Calculated properties

[r²SCAN] low-density a-InGaZnO4 (ρ = 4.75 g/cm³), O atom (bonded to 2 In, 1 Ga and 1 Zn; 3.30 Å from the defect) at an O vacancy (charge +2; the missing O was bonded to 1 In and 2 Ga; nearest metals In at 2.0 Å, Ga at 2.7 Å, Ga at 3.0 Å, Ga at 3.2 Å and Ga at 3.7 Å) (remark: such values missed their lab check; a learned potential made the glass; includes a lasting rearrangement of the glass): electric quadrupole coupling constant C_Q of the O-17 nucleus = 2.63 MHz, EFG asymmetry parameter η = 0.15
[HSE06 on r2SCAN geometries] a-In-Zn-O (cation ratio In:Zn = 1:3), O atom (bonded to 4 Zn at 1.93 to 2.39 Å), melt-quench model no. 2, without defects (remark: such values missed their lab check; a learned potential made the glass): electric quadrupole coupling constant C_Q of the O-17 nucleus = -1.34 MHz